Calculated properties

ZrBe2H (P-6m2) by r2SCAN → energy of formation -0.32 eV/atom
Cs2AlH5 (I4mm) by HSE06 → computed band gap 2.78 eV
AlOF (aluminum fluoride oxide) (Pmn21) by r2SCAN → volume 9.3 Å³/atom
PrRh3Si2 (Imma) by r²SCAN+rVV10, from the Fermi surface → mean plasma frequency 2.86 eV
LuMoC2 (Pnma) by PBEsol, Reuss's bound at 300 K → Reuss bulk modulus at 300 K by PBEsol 211.9 GPa
Li3SbBr6 (C2/m) by r²SCAN+rVV10 → volume 25.9 Å³/atom
Na2ZnS2 (Ibam) by HSE06 → net moment 0.00 μB/atom
In2GeSiO6 (P312) by HSE06 → energy of formation -1.92 eV/atom
K4CdSbCl3 (P63/mmc) by a learned potential, on a structure that the potential relaxed and DFT didn't → volume by a learned potential, on a structure that it relaxed and DFT didn't 31.79 Å³ per atom, formation energy by a learned potential, on a structure that it relaxed and DFT didn't -1.636 eV per atom, energy above rivals by a learned potential, on a structure that it relaxed and DFT didn't 29 meV per atom
La2CdO2Se2 (P42/nmc) by r2SCAN → net moment 0.00 μB/atom
SrMgZn4P4 (P-3m1) by HSE06 → computed band gap 1.17 eV
CdAs2O6 (cadmium metaarsenate) (P-31m), temperature: 300 by Boltzmann equation in PET-MAD, on a structure that the potential relaxed and DFT didn't → share of the lattice thermal conductivity that is tunnelling between modes at 300 K by the Boltzmann equation in a learned potential 3 %, share of the heat-carrying phonons' scattering that is by four-phonon collisions at 300 K by the Boltzmann equation in a learned potential 5 %, free path beyond which half of the heat is carried at 300 K by the Boltzmann equation in a learned potential 27.9 nm
CsKAu (Cmcm) by r2SCAN → width of the clear window above the lowest plasmon 0.00 eV, width of the hyperbolic range of photon energy 0.00 eV, chroma C* 11, lightness L* 51, redness a* 10, yellowness b* 5
La3ThSb2 (P-4m2) by r2SCAN → density 7.48 g/cm³, cohesive energy 4.75 eV/atom, states at Fermi level 0.885 per eV per atom
ThPd2 (I4/mmm) by r²SCAN+rVV10, from the Fermi surface → mean plasma frequency 4.66 eV
Zn(NH3)CN2 (Pna21) by r²SCAN+rVV10 → energy of formation -0.27 eV/atom